- orthorhombic Ti8CN3 (space group C222): PBEsol formation energy from the elements -1.28 eV per atom